Computed values

PET-OMat-S (machine-learned potential) predicts that orthorhombic CsCuCl2Br [#63] has a ΔHf of -1.20 eV atom⁻¹.
PBE+D3(BJ) gives Na6CdCl8 [Fm-3m] (remark: doubtful: it includes the strain energy of another functional's geometry) a ΔHf of -1.80 eV atom⁻¹.
r2SCAN predicts that monoclinic ScGe2NbTe8 [#8] (remark: doubtful: it includes the strain energy of another functional's geometry) has a ΔHf of -0.44 eV atom⁻¹.
PBE predicts that hexagonal TaGeC2 [#186] (remark: doubtful: it includes the strain energy of another functional's geometry) has a ΔHf of 0.38 eV atom⁻¹.
PET-OMat-S (machine-learned potential) gives monoclinic Al6PSb4As [#6] a ΔHf of -0.24 eV atom⁻¹.
PBE+D3(BJ) gives monoclinic Ba2LaSbO6 [#12] a ΔHf of -2.69 eV atom⁻¹.
PBEsol predicts that monoclinic Al3Ga3As2P4 [#8] has a ΔHf of -0.44 eV atom⁻¹.
PBE+D3(BJ) gives rutile SnO2 [#136] a ΔHf of -1.55 eV atom⁻¹. When SnO2 (P42/mnm) is measured, the formation enthalpy is -580.7 kJ/mol (tetragonal, 298 K).
PET-OMat-S (machine-learned potential) predicts that MnFe3 [Cmmm] has a ΔHf of 0.03 eV atom⁻¹.
PW91 gives Ga2AlPAs2 [I-4m2] (remark: doubtful: it includes the strain energy of another functional's geometry) a ΔHf of -0.42 eV atom⁻¹.
MACE-MPA-0 (machine-learned potential) gives Zn4Ge2SnSiN8 [P1] a ΔHf of -0.33 eV atom⁻¹.
r2SCAN gives CaGeSi [R3m] a ΔHf of -0.48 eV atom⁻¹.
AM05 predicts that monoclinic lanthanum yttrium niobium oxide (LaYNb2O8) [#5] (remark: doubtful: it includes the strain energy of another functional's geometry) has a ΔHf of -3.12 eV atom⁻¹.
WC gives trigonal intermetallic BaCaMg8Y2 [#156] a ΔHf of -0.08 eV atom⁻¹.
PET-OMAD-S (machine-learned potential) predicts that a two-dimensional crystal of Si4SeS7 has a ΔHf of -0.64 eV atom⁻¹.
PBE gives Ag4In3Sn [Pmm2] a ΔHf of -0.01 eV atom⁻¹.